r2SCAN+rVV10 predicts that the etch step *RuO + *F → RuOF(g) (the Ru is an adatom, and takes F from the terrace) on Ru(10$\bar{1}$0) with 1.1×10¹⁴ F/cm² on its terrace (0.92 nm² cell) (remark: not checked against measurements; its electronic state is in doubt; r2SCAN+rVV10's magnetism here may be an artefact) has a barrier height of 0.34 eV.
ωB97M-V//r2SCAN+rVV10 gives the etch step *HfBr + HBr(g) → *HfBr-Br + H (on 1 O) (HBr splitting its H-Br bond; once the site has reacted with 1 HBr) on clean amorphous HfO$_{2}$ surface (1.19 nm² cell) (remark: not checked against measurements; one patch of a glass that a learned potential made; the product is barely a minimum) a reaction energy with the separated reactants as the zero of energy of 0.15 eV.
HSE06 hybrid DFT predicts that tungsten incorporated on the silicon sublattice (W$_{\mathrm{Si}}$) in β-silicon carbide (3C polytype, charge +1, spin 1/2, about D2d symmetry, nucleus: Si with 4 C at 1.88 to 1.89 Å, 4.36 Å from the atom with the most spin, mean of 4 alike) has a Voronoi atomic spin population ρ of 0.000 electrons.
r2SCAN+rVV10 predicts that a rearranged form of bare β-Ga2O3(010), after adsorbing 10.2 HCl per nm² (1.37 nm² cell) (remark: a rebuilt layer, which a real surface needn't reach) has a mean Bader charge after the modification, lifted surface Ga bonded to 3 Cl of the added atoms of 1.73 e and a mean bond length after surface treatment for the retained back bonds to oxygen of a lifted surface gallium atom binding 3 added Cl of 1.896 Å.
ωB97X-D3(BJ) predicts that the product complex of the gas-phase ligand exchange Ir(acac)(cod) + Al(CH3)2Cl → Ir(cod)Cl + Al(acac)(CH3)2 (singlet; acac: acetylacetonate, cod: 1,5-cyclooctadiene) has a d(Al–O) for the bond formed by the reaction of 1.86 Å and a Mayer bond order of the Al–O bond formed in the reaction of 1.36.
r2SCAN meta-GGA predicts that B on Ga's site next to interstitial Be in wurtzite GaN [P63mc] (charge +2, Cs symmetry, local vibrational mode: the 7th highest of 13, mostly of atoms other than the defect's B and Be, in a phonon gap) (remark: its lab check passed, but had no case like this) has a harmonic vibrational frequency of 485 1/cm and an ω$_{harm}$ (defect B: ¹¹B → ¹⁰B) of 486 1/cm.
r2SCAN meta-GGA predicts that an extra Ir atom in amorphous SiOₓ with x = 1.5 (charge +1, mean over cells' lowest sites) (remark: the glass is a bond-switching model) has a N↑ − N↓ of 0.0 μB.
G0W0@ωB97X-D3(BJ)//ωB97X-D3(BJ) gives gaseous AlCl2(NEtMe) (name: dichloro(ethylmethylamido)aluminium) (remark: not checked against measurements) a binding energy of occupied level 14, counted from the highest, with levels of like energy grouped of 19.8 eV, a binding energy of occupied level 15, counted from the highest, with levels of like energy grouped of 22.0 eV, a binding energy of occupied level 16, counted from the highest, with levels of like energy grouped of 24.1 eV, a binding energy of occupied level 17, counted from the highest, with levels of like energy grouped of 25.0 eV and a binding energy of occupied level 18, counted from the highest, with levels of like energy grouped of 27.8 eV.
HISS gives C on O's site with added F near the interface of amorphous HfO2 on amorphous InGaZnO4 (3.1 Å into the amorphous InGaZnO4 from interface 1) (remark: one site in one model; one charge is only metastable; includes a wider rearrangement of the stack; an unsure charge correction; the same calculation in HSE06 missed its lab check) a Fermi level above the amorphous InGaZnO$_{4}$ VBM at which charge states +5 and +3 have equal formation energy of 4.64 eV.
HSE06-D3(BJ)//r2SCAN+rVV10 with a CCSD(T) cluster correction gives the reaction O-H* + O-SiH3* → (O)2SiH2* + H2 (later ligand exchange; following O-H* + SiH3(NiPr2) → O-SiH3* + HNiPr2; the grafted Si is bonded to one O of the surface) on Si(100)-(2×1), with one OH and one H on each dimer, and every OH on the same side of the row (1.18 nm² cell) (remark: r2SCAN+rVV10 missed its lab check on barriers; may be largely strain) an activation energy E$_{a}$ of 1.83 eV and a ΔE‡_rev (adsorbed products → TS) of 2.50 eV.
r2SCAN+rVV10 gives Sr,Nb-codoped polar orthorhombic ZrO$_{2}$ (Pca2₁) with 3.12% Sr and 6.25% Nb on the cation sites (stress-free, one quasi-random Zr29Nb2SrO64 cell, uniform polarization reversal with the polar and spacer layers swapping roles) (remark: not checked against measurements) a polarization switching barrier of 33.8 meV per formula unit, an energy difference between the reversed and initial states at fixed dopant positions of -0.6 meV per formula unit and a half the switched polarization along c of 53.5 μC/cm².
r2SCAN + transition-state theory gives interstitial H in a non-crystalline In-Al-Zn mixed oxide (In:Al:Zn = 3:1:2 by moles of metal) (mean over sites) (remark: a learned potential made the glass; not checked against measurements; leaves out hops that are too fast for the theory, which lowers the mean) a common logarithm of the proton jump frequency in s⁻¹ from one O to another over the lowest barrier, charge state +1, at 100 °C of 4.5, a common logarithm of the proton jump frequency in s⁻¹ from one O to another over the lowest barrier, charge state +1, at 250 °C of 6.9 and a common logarithm of the proton jump frequency in s⁻¹ from one O to another over the lowest barrier, charge state +1, at 400 °C of 8.3.
r2SCAN+rVV10 predicts that rutile TiO2 with 3 Sb for Ti and 1 Li for Ti in 16 formula units (lowest arrangement found, stress-free, space group C2) (remark: not checked against measurements; the rutile cell can't hold a distortion that may lower it) has an avg. bond distance for Ti of 1.948 Å, a shortest Ti bond length of 1.813 Å, an effective coordination number (ECN) of titanium of 5.7, a maximum Ti displacement from the ideal position of 0.14 Å, an avg. bond distance for Sb of 1.980 Å and a shortest Sb bond length of 1.937 Å.
ωB97M-V/SMD//B3LYP-D4 predicts that Si–H oxidation in SiH(SiH$_{3}$)F–H (Si model cluster) by HO$_{2}$⁻(aq) (3 further explicit waters, etchant at 1 mol/L, multistep oxidation) (remark: this method missed its lab check; probably too high, as this functional overestimates saddles with a long O-O bond) has a ΔE$_{el}$ of the second saddle point vs. separated reactants, H-O forms, Si-H breaks, O-O breaks and H transfer of -13.3 kJ mol⁻¹.
DFT (PBEsol) predicts that polar orthorhombic (Pca21) ZrO2 with Ba on 6.25% of the cation sites and Ta on 12.5% of the cation sites (stress-free, one quasi-random Zr26Ta4Ba2O64 cell, uniform polarization reversal with the polar and spacer layers swapping roles) (remark: not checked against measurements) has a polarization switching barrier of 35.2 meV per formula unit, an energy difference between the reversed and initial states at fixed dopant positions of -6.7 meV per formula unit and a half the switched polarization along c of 49.2 μC/cm².
RPBE on rescaled r2SCAN geometries gives interstitial Br in Ti2N [P42/mnm] (under 1 bar of Br2, if no compound forms) (remark: not checked against measurements) a log10 of the bromine solubility (atoms per host atom) at 100 °C of -62.9, a log10 of the bromine solubility (atoms per host atom) at 400 °C of -36.9 and a log10 of the bromine solubility (atoms per host atom) at 800 °C of -24.9.
r2SCAN meta-GGA gives an O atom (bonded to 2 In and 1 Ga; 3.40 Å from the defect) at an O vacancy (charge 0; the missing O was bonded to 4 In; nearest metals In at 1.8 Å, In at 1.9 Å, In at 1.9 Å, In at 3.6 Å and In at 3.7 Å) in amorphous In-Ga-Zn oxide (In:Ga:Zn = 5:1:3) (remark: not checked against measurements; a learned potential made the glass; with the core hole its sign may differ) an initial-state ΔBE(O 1s) vs. the O mean in the defect-free film of -0.11 eV and an initial-state ΔBE(O 1s) vs. the same atom without the defect of -0.22 eV.
r2SCAN meta-GGA gives an In atom (bonded to 6 O; 2.72 Å from the defect) at interstitial H (charge +1; as a hydroxyl; nearest metals In at 2.5 Å, Ga at 2.6 Å, In at 2.7 Å, In at 2.7 Å and In at 2.7 Å) in a-In–Ga–Zn–O with cation ratio In:Ga:Zn = 3:1:1 (remark: such values missed their lab check, which had only other elements; a learned potential made the glass) a ¹¹⁵In NQCC (C_Q) of 173 MHz and a η$_{Q}$ of 0.80.
r2SCAN+rVV10 predicts that the reaction Ru(dmbd)(CO)3 → Ru(dmbd)(CO)2* + CO* (dissociative adsorption; dmbd = 2,3-dimethylbutadiene) on bare Al(111) (1.10 nm² cell) (remark: a bond of the adsorbed molecule has already changed) has a change in the pre-reaction adsorption energy on including ZPE of -0.01 eV.
G0W0@ωB97X-D3(BJ)//ωB97X-D3(BJ) predicts that gaseous IrCp(CO)(PF3) (name: carbonyl(cyclopentadienyl)(trifluorophosphine)iridium) (remark: not checked against measurements) has a binding energy of occupied level 13, counted from the highest, with levels of like energy grouped of 15.3 eV, a binding energy of occupied level 14, counted from the highest, with levels of like energy grouped of 15.6 eV, a binding energy of occupied level 15, counted from the highest, with levels of like energy grouped of 15.9 eV, a binding energy of occupied level 16, counted from the highest, with levels of like energy grouped of 16.2 eV, a binding energy of occupied level 17, counted from the highest, with levels of like energy grouped of 17.1 eV and a binding energy of occupied level 18, counted from the highest, with levels of like energy grouped of 18.3 eV.
RPBE on rescaled r2SCAN geometries (VASP) predicts that B in an interstitial site at the coherent twin boundary with (111) twin plane in Ag (silver) [Fm$\bar{3}$m] (relative to its lowest site in the bulk) (remark: not checked against measurements) has a site energy ΔE for 6-fold Ag coordination, 1.2 Å from the central plane of the planar defect of -0.043 eV.
r2SCAN meta-GGA predicts that a freestanding 3.06 nm (11$\bar{2}$0) film of WC (tungsten carbide) [P$\bar{6}$m2] (21 atomic layers) (remark: magnetic here, unlike the bulk, perhaps spuriously) has a relaxed interlayer spacing d_1,2 (layers numbered from the top) of 1.319 Å, a relaxed interlayer spacing d_2,3 (layers numbered from the top) of 1.473 Å and a relaxed interlayer spacing d_3,4 (layers numbered from the top) of 1.451 Å.
HSE06 hybrid DFT predicts that V_Si near the SiO$_{2}$/Si$_{0.5}$Ge$_{0.5}$(001) interface (Si$_{0.5}$Ge$_{0.5}$ strain-relaxed) (3.3 Å into the Si0.5Ge0.5 from interface 2, at a site bonded to 2 Ge + 2 Si) (remark: one site in one model) has a total spin moment in charge state -2 of 0.00 μB and a shortest distance between Ge atoms on opposite sides of the vacancy, charge state -2 of 2.69 Å.
LAK on r2SCAN geometries predicts that an O atom (bonded to 2 In and 2 Ga; to 2 In and 1 Ga without the defect; 3.41 Å from the defect) at an O vacancy with one H 4.4 Å away (charge +1; as H on metal; the missing O was bonded to 2 Ga and 1 Zn; the metals nearest to the vacant site are Ga at 1.8 Å, Ga at 2.0 Å, Zn at 2.7 Å, Zn at 2.9 Å and Zn at 3.2 Å) in amorphous InGaZnO4 (cooled at 3 K/ps) (remark: such values missed their lab check; a learned potential made the glass) has a nuclear quadrupole coupling constant C_Q of ¹⁷O of -2.26 MHz.
PBEsol on rescaled r2SCAN geometries gives an excess argon atom in a-Ta$_{4}$N$_{5}$ (in one cell, at the most stable site, with nearby atoms Ta 2.57, N 2.67, N 2.90, N 2.92, N 2.93, Ta 2.94, Ta 3.15, Ta 3.21, Ta 3.23 Å away, without zero-point energy) (remark: not checked against measurements; a most stable site has a host atom moved to another place, and a lower one may have been missed; a learned potential made the glass) a solution energy at the most stable site per atom, relative to Ar gas of 2.39 eV.
r2SCAN ΔSCF on HSE06 geometries gives an O atom (bonded to 2 Si at 1.61 to 1.67 Å with an angle of 126°; 2.4 Å from the defect's centre; 0.8 Å into the amorphous Si3N4 from the interface) at a Si dangling bond (backed by two N and one O) with added Br (charge 0; 0.2 Å into the amorphous SiO2 from the interface) in a stack of SiO2 on Si3N4 (remark: atoms' shifts narrowly missed their lab check; one small model of the interface) an O 1s CLS vs. the same atom with the defect absent of 0.29 eV.
HSE06 on r2SCAN geometries gives an O atom (bonded to 1 In and 3 Zn; 3.77 Å from the defect) at two interstitial H from a split H2 (charge 0; as one H on metal and a hydroxyl; the metals nearest to either H are Zn at 1.6 Å, Zn at 1.7 Å, Zn at 2.5 Å, Zn at 2.5 Å and In at 2.7 Å) in a-In-Zn-O (cation ratio In:Zn = 1:3) (remark: such values missed their lab check; a learned potential made the glass; includes a lasting rearrangement of the glass) a nuclear quadrupole coupling constant C_Q of ¹⁷O of 5.62 MHz.
r2SCAN meta-GGA predicts that dissolved Ni in HfB2 [P6/mmm] (rich limits set by the pure elements or spontaneous vacancies, ignoring other compounds) (remark: this method missed its lab check; may not be converged with the cell's size; this route is in doubt) has an activation energy for Hf-vacancy-mediated diffusion at equilibrium under Hf-rich conditions, referenced to the most stable site of 13.47 eV and a B-rich equilibrium activation enthalpy of diffusion via V_Hf, with its most stable site as the zero of energy of 6.06 eV.
LAK with a full core hole on r2SCAN geometries gives an O atom (neighbours Ga at 1.81 Å (which has 4 O), Zn at 1.92 Å (4 O), Zn at 1.97 Å (4 O); 2.63 Å from the defect) at an O vacancy (charge +2; the missing O was bonded to 2 Ga and 2 Zn; nearest metals Ga at 2.0 Å, Zn at 2.4 Å, Ga at 2.8 Å, Zn at 2.9 Å and Zn at 3.3 Å) in amorphous In-Ga-Zn oxide (In:Ga:Zn = 1:4:1) (remark: such values missed their lab check; a learned potential made the glass) an O K-edge NEXAFS onset shift referenced to the same atom without the defect of -0.05 eV and a centre-of-gravity shift of the O K-edge absorption spectrum with respect to the same atom in the defect-free cell of -0.06 eV.
r2SCAN meta-GGA gives the silicon–silicon complex (Si$_{\mathrm{Zr}}$–Si$_{\mathrm{Zr}}$) in monoclinic zirconia (charge 0, atom: Si with 6 O at 1.76 to 1.88 Å, part of the defect) a ground-state partial charge on silicon from Bader analysis of 3.20 e.
optB88-vdW on rev-vdW-DF2 geometries predicts that an ordered monolayer of the alkyne C10H18 (R-C≡CH → RCC* + ½ H2, R = octyl) on bare (111)-oriented nickel surface (3.85 molecules per nm², 1 per cell) (remark: this kind of calculation missed its lab check; such changes were mostly too negative; noisy by about 0.05 eV) has a work function change upon coating of -1.39 eV.
r2SCAN on r2SCAN+rVV10 geometries predicts that a C atom (in CH3; bonded to 3 H, and to 2 Cu of the surface; one of 2 alike) of reacted InMe3 (split into CH3In (on Cu) and 2 × CH3 (on Cu)) on bare (100)-oriented copper surface (coverage 0.99 per nm²) (remark: other products may be lower) has a Bader effective charge of carbon in the ground state of -0.35 e, a final-state partial charge on C from Bader analysis, including the charge of the core hole of -1.18 e and a gain in QTAIM electron population of the adsorbate due to the core hole (exaggerates the charge transfer) of 0.72.